DFT results

[r2SCAN] HfZrO4 (space group Pc), N on O's site next to Ta on Hf's site, polar orthorhombic phase, Hf and Zr in alternate (001) planes, charge -2, on the O site with 2 Hf at 2.13 to 2.25 Å and 2 Zr at 2.13 to 2.26 Å, atom: O with 1 Hf at 2.04 Å, 1 Ta at 2.12 Å, 2 Zr at 2.16 to 2.62 Å, 2 O at 2.49 to 2.56 Å and 1 N at 2.63 Å, 2.1 Å from the defect: Bader charge of O (ground state) = -1.33 e, change in the Bader charge of O (from the perfect crystal) = -0.01 e
[r²SCAN on r²SCAN+rVV10 geometries] surface-hydroxylated m-HfO2(-111) (2.3 OH_t and 2.3 OH_br per nm²), surface O atom (bonded to 2 H and Hf; 0.2 Å above the adsorbate-free surface's top heavy atom) beside intact adsorbed TiI4, surface concentration Γ = 0.76 nm⁻² (remark: a bond of the surface opens): Bader charge of O (ground state) = -1.35 e, Bader charge of O (with the core hole, counting its charge) = -0.95 e
[r2SCAN] alpha-Al2O3 (space group R-3c), hafnium–magnesium complex (Hf_Al–Mg_Al), charge 0, atom: O with 2 Al at 1.81 to 1.91 Å, 1 Hf at 1.95 Å and 1 Mg at 2.14 Å, 2.0 Å from the defect: Bader charge of O (ground state) = -1.51 e, change in the Bader charge of O (from the perfect crystal) = 0.16 e
[r²SCAN on r²SCAN+rVV10 geometries] OH-terminated α-cristobalite SiO2(101) bearing 4.9 single Si–OH groups per square nanometer, surface O atom (bonded to Si, and to Si of the adsorbate; 0.3 Å below the adsorbate-free surface's top heavy atom) beside the adsorbed product of the step O-H* + SiMe(OMe)3 → O-SiMe(OMe)2* + MeOH, surface concentration Γ = 0.61 nm⁻² (remark: the product may have lower forms): Bader charge of O (ground state) = -1.63 e, Bader charge of O (with the core hole, counting its charge) = -0.91 e
[r2SCAN] hexagonal La2O3 (space group P-3m1), silicon–silicon complex (Si_La–Si_La), defect charge of 0: Bader charge of O (one atom 3.8 Å from the defect's centre) = -1.55 e, Bader charge of O (one atom 4.4 Å from the defect's centre) = -1.39 e, Bader charge of O (one atom 4.5 Å from the defect's centre) = -1.39 e, Bader charge of La (mean over 4 atoms 4.7 Å from the defect's centre) = 2.08 e, Bader charge of O (one atom 5.7 Å from the defect's centre) = -1.40 e
[r2SCAN] rhombohedral LaAlO3 (space group R-3c), hafnium–strontium complex (Hf_Al–Sr_La), defect charge of 0: Bader charge of O (mean over 2 atoms 3.3 Å from the defect's centre, the lower in value of 2 sorts there) = -1.56 e, Bader charge of O (one atom 3.3 Å from the defect's centre, the higher in value of 2 sorts there) = -1.46 e, Bader charge of O (one atom 3.4 Å from the defect's centre) = -1.46 e, Bader charge of O (one atom 4.0 Å from the defect's centre) = -1.57 e, Bader charge of O (one atom 4.1 Å from the defect's centre) = -1.57 e, Bader charge of O (one atom 4.2 Å from the defect's centre) = -1.56 e
[r²SCAN on r²SCAN+rVV10 geometries] hydroxylated monoclinic ZrO2(-111), with 4.5 bridging OH per nm², surface O atom (bonded to 3 Zr, and to Zr of the adsorbate; 1.0 Å below the adsorbate-free surface's top heavy atom) beside the adsorbed product of the step O-Zr(NMe2)3* → O-Zr(NMe2)(NMeCH2)* + HNMe2 (earlier: Zr(NMe2)4 binds at O-H and loses NMe2 as HNMe2), coverage 0.75 per nm² (remark: the product may have lower forms): Bader charge of O (ground state) = -1.34 e, Bader charge of O (with the core hole, counting its charge) = -0.84 e
[r2SCAN] rutile TiO2 (space group P4_2/mnm), copper replacing titanium, defect charge of -3: Bader charge of O (mean over 2 atoms 2.0 Å from the defect's centre) = -1.10 e, Bader charge of O (mean over 4 atoms 2.1 Å from the defect's centre) = -1.11 e, Bader charge of Ti (mean over 2 atoms 2.9 Å from the defect's centre) = 2.33 e, Bader charge of O (mean over 4 atoms 3.5 Å from the defect's centre) = -1.19 e, Bader charge of Ti (mean over 6 atoms 3.5 Å from the defect's centre) = 2.31 e